nitrogen-vacancy–hydrogen complex near the interface of Al2SiO5-capped GaN(0001), 1.5 Å deep in GaN, interface 1, Ga-face (0001) GaN/Al2SiO5 by HSE06 (remark: one site in one model; the passivant doesn't stay bonded at the defect; includes a wider rearrangement of the stack; its depth differs with its charge; this method missed its lab check) => transition level above valence band of GaN (+4/+2) 1.80 eV, transition level above valence band of GaN (+2/0) 2.64 eV
unsaturated bond on a Si atom bonded to three N atoms, close to the interface of Si3N4 on GaN(1-100), 5.0 Å from interface 2 on the amorphous Si3N4 side by HSE06 (remark: one site in one model; one charge is only metastable; this method missed its lab check) => transition level above valence band of GaN (+1/0) 3.59 eV, transition level below conduction band of GaN (+1/0) -0.38 eV, transition level above valence band of amorphous Si3N4 (+1/0) 2.67 eV, transition level below conduction band of amorphous Si3N4 (+1/0) 1.77 eV, transition level above valence band of GaN (+1/-1) 3.50 eV, transition level below conduction band of GaN (+1/-1) -0.29 eV
gallium vacancy near the interface of SiO2 with the two polar faces of GaN, 6.0 Å into GaN from interface 1, Ga-polarity (0001) face of GaN touching SiO2, 4 bonds to N by HSE06 (remark: one site in one model; not converged with the cell's size; an unsure charge correction; this method missed its lab check) => transition level above valence band of GaN (-1/-2) 1.79 eV, transition level below conduction band of GaN (-1/-2) 1.42 eV, transition level above valence band of amorphous SiO2 (-1/-2) 2.80 eV, transition level below conduction band of amorphous SiO2 (-1/-2) 4.67 eV, transition level above valence band of GaN (-2/-3) 2.17 eV, transition level below conduction band of GaN (-2/-3) 1.04 eV